Formula & System & Method & Remark & sum of IAO charges on the outer-shell water molecules [e] \\
\hline
SiO$_2$(C$_6$H$_5$O$_3$)(OH)²⁻ (aq) & tetrahedral, singlet, ligand bound by 1 phenolic O; ligand, in any protonation state: maltolate & ωB97M-V/SMD//B3LYP-D4 with 12 explicit outer waters & a structure keeps a stray imaginary mode & -0.70 \\
[TiO(C$_9$H$_7$NO)(H$_2$O)$_4$]²⁺ dissolved in water & octahedral, singlet, ligand bound by 1 phenolic O, protonated at ring N; ligand, in any protonation state: 8-hydroxyquinolinate & ωB97M-V/SMD//B3LYP-D4 with 12 explicit outer waters & - & 0.52 \\
uncharged aqueous species [Sn(H$_3$SiO$_4$)$_2$(OH)$_2$(H$_2$O)$_2$] & octahedral, singlet, ligand bound by 2 O, protonated at O ×6; ligand, in any protonation state: silicate & ωB97M-V/SMD//B3LYP-D4 with 12 explicit outer waters & - & 0.31 \\
uncharged aqueous species [Zr(C$_5$HF$_6$O$_2$)(OH)$_3$(H$_2$O)] & octahedral, singlet, ligand bound by 2 carbonyl O; ligand, in any protonation state: hexafluoroacetylacetonate & ωB97M-V/SMD//B3LYP-D4 with 12 explicit outer waters & - & 0.14 \\
aqueous [Bi(C2HO4)(H2O)6]²⁺ & dodecahedral, singlet, ligand bound by 2 carboxyl O, protonated at carboxyl O; ligand, in any protonation state: oxalate & ωB97M-V/SMD//B3LYP-D4 with 12 explicit outer waters & - & 0.59 \\